Simulation summary

We ran PBE on Al2CoTi in P3m1 and found that its theoretical band gap is 0.0 eV.
We ran SCAN on FeTe in Fm-3m (remark: not the ground state) and found that its theoretical band gap is 0.0 eV.